## gas-phase ion-pair formation e⁻ + CoCp(C4H6) → Co(C4H6)⁺ + Cp⁻ + e⁻, ligand: butadiene
ωB97M-V//ωB97X-D3(BJ) results
remark: not checked against measurements
thermochemical threshold energy at 0 K: 8.20 eV

## amorphous Ga-Zn oxide (Ga:Zn = 5:1), O atom (neighbours Ga at 1.82 Å (which has 3 O), Ga at 1.82 Å (4 O), Zn at 2.17 Å (4 O); 2.9 Å from the defect) at an O vacancy with one H 2.3 Å away (charge 0; as H on metal; the missing O was bonded to 3 Ga; the metals nearest to the vacant site are Ga at 1.8 Å, Ga at 2.0 Å, Ga at 2.2 Å, Ga at 3.1 Å and Zn at 3.4 Å)
LAK on r2SCAN geometries results
remark: a learned potential made the glass; this form is never the stable one in HSE06
net s spin on the atom (in its PAW sphere): 0.004 electrons
net p spin on the atom (in its PAW sphere): 0.061 electrons

## clean AlN(10-10), I atom (in H2ISi; bonded to Si, and to Al of the surface) of reacted SiH2I2 (split into H2ISi (on Al and N) and I (on Al)), at a coverage of 1.08/nm²
PBEsol ΔSCF on r2SCAN+rVV10 geometries results
remark: its lab check passed, but had no case like this; other products may be lower
core-level I 3d5/2 binding energy (from the vacuum level of the adsorbate-free surface, calibrated to one measured line): 625.31 eV

## hexagonal BeO (beryllium oxide) (P6_3mc), B4 structure, tensile axis ∥ [10-10], uniaxial stress state
DFT-r2SCAN results
remark: on a k-mesh that may miss the band edges
theoretical band gap (at 0% tensile strain): 8.53 eV
theoretical band gap (at 1% tensile strain): 8.44 eV
theoretical band gap (at 2.5% tensile strain): 8.31 eV
theoretical band gap (at 5% tensile strain): 8.07 eV
theoretical band gap (at 7.5% tensile strain): 7.79 eV
theoretical band gap (at 10% tensile strain): 7.49 eV